Computed values

[SOGGA] YV2Al4 (I4/mmm): mean density of states in a window of roughly ±0.2 eV centred on EF = 0.593 states/eV per atom
[DFT (LDA)] Sr6N2OF3 (C2/m) (remark: doubtful: it includes the strain energy of another functional's geometry): E_form = -2.42 eV/atom